We ran r²SCAN on Al₃NPAs (P3m1) and found that its K0 is 100 GPa.
When VSe (Fm3̄m) (relaxed from the rocksalt structure) is calculated with SCAN (remark: not the ground state; doubtful: it includes the strain energy of another functional's geometry), the ΔEf is -0.83 eV/atom.
We ran GGA-PBE on WMo7N8 (P2/m) (+2% uniaxial strain along [100]) and found that its volume per atom is 10.2 A^3/atom.
When Mg₂CdCl₆ (C2/m) is calculated with PBE+D3(BJ), the ΔEf is -1.72 eV/atom.